First-principles data

CuTa (#123) by r2SCAN (remark: doubtful) → average Fermi velocity 4.818 10⁵ m/s
Sc4Pd2AgIn (R-3m), +1% biaxial strain in the (11-20) plane, other dimensions held by PBEsol → near-Fermi-level density of states (DOS, window half-width ≈ 0.2 eV) 0.730 states/eV per atom, strain energy 2.422 meV/atom, direction-averaged in-plane stress σ_ip (positive for tension) 2.141 GPa